hybrid DFT (HSE06) run on PtTl3I (Pm-3m) finished: theoretical VBM–CBM gap = 0.00 eV
r2SCAN+U run on CaFeF6 (C2/c) finished: theoretical VBM–CBM gap = 0.80 eV